Computed values

| Compound | Case | Functional | Remark | Result |
|---|---|---|---|---|
| pyridine adsorbed on α-cristobalite SiO2(101) with 2.4 OSiMe3 and 2.4 OH per nm² | molecular adsorption, coverage 0.61 nm⁻² | r2SCAN+rVV10 | one of several forms of this termination | shortest donor-H-to-acceptor distance in O-H···N hydrogen bonds from the surface 1.64 Å |
| SiH2(NEt2)2 adsorbed on amorphous Si3N4 with 4.3 NH2 and 4.3 NH per nm² | coverage 0.43 per nm², intact | r2SCAN+rVV10 | one small patch, and a learned potential made the glass; the surface is metastable, as it has a lower form | min. d(H···N), H-bond with surface N-H as the donor 2.16 Å; largest Si-N bond length change upon adsorption 0.018 Å |
| butanal adsorbed on hydroxylated α-Al2O3(0001), with 15.3 bridging OH per nm² | molecular adsorption, coverage 0.73 nm⁻² | r2SCAN+rVV10 | - | min. d(H···O), H-bond with surface O-H as the donor 2.00 Å; largest C-O bond length change upon adsorption 0.011 Å |
| Ta(NMe2)5 adsorbed on TiN(111), with a full layer of O in the places of the next N, and H on one O in three | molecular adsorption, coverage 0.62 nm⁻² | r2SCAN+rVV10 | an idealized termination; at best metastable, as a reacted form is lower in r2SCAN+rVV10 | shortest donor-H-to-acceptor distance in O-H···N hydrogen bonds from the surface 1.88 Å; largest Ta-N bond length change upon adsorption 0.062 Å; largest C-N bond length change upon adsorption 0.027 Å; largest C-H bond length change upon adsorption -0.010 Å |
| SiHCl₃ on Si(100)-(2×1) where every dimer carries one OH on one atom and one H on the other, the OH always on the same side of the row | molecular adsorption, coverage 0.85 nm⁻² | r2SCAN+rVV10 | at best metastable, as a reacted form is lower in r2SCAN+rVV10 | shortest donor-H-to-acceptor distance in O-H···Cl hydrogen bonds from the surface 2.41 Å; largest Si-Cl bond length change upon adsorption 0.018 Å; largest Si-H bond length change upon adsorption -0.003 Å |